crystal  space group  system  method  remark  result  measured
In$_4$HgNa  Cmmm, #65  -  DFT (r2SCAN)  -  heat of formation -0.1 eV/atom  -
BeZnPb2As4  I-4  -  hybrid DFT (HSE06)  without spin-orbit coupling  calculated band gap E$_g$ 0.2 eV  -
BaGe$_2$O$_5$ (barium digermanate)  Cmce, #64  -  hybrid DFT (HSE06)  -  calculated lowest direct bandgap 3.91 eV  -
CdSc2O4  Fd-3m  -  full matrix elements in PBEsol, on HSE06's bands  -  full-matrix-element electron mobility 190 cm²/Vs  -
alpha-zinc orthophosphate  -  temperature: 300  Boltzmann equation in the hybrid HSE06  -  HSE06-BTE ⟨κ$_l$⟩ at 300 K 3.35 W/m-K; lattice thermal conductivity along the least conductive direction at 300 K (BTE, HSE06) 2.56 W/m-K; max-to-min anisotropy ratio of the phonon thermal conductivity at 300 K from HSE06 BTE calculations 1.49; HSE06 mean relative line width of the phonon modes at 300 K from the Peierls-Boltzmann equation 2.45 %; relative coherence contribution to the lattice thermal conductivity at 300 K (BTE, HSE06) 8.27 %  -
Heusler AlTiCu$_2$  -  -  DFT (r2SCAN)  -  phonon-limited resistivity at 300 K along the most conductive direction (r2SCAN, with any spin-orbit correction) 15.46 uOhm cm  -
Mg$_2$GeO$_4$ (magnesium orthogermanate)  Fd-3m, #227  -  hybrid DFT (HSE06)  -  calculated lowest direct bandgap 5.19 eV  Mg2GeO4 (spinel, Fd-3m): optical gap 5.1 eV (film, spectroscopic ellipsometry)
Ir$_2$Hf$_2$La (105) surface  I4/mmm, #139  -  DFT (r2SCAN)  -  vacuum work function 3.3 eV  -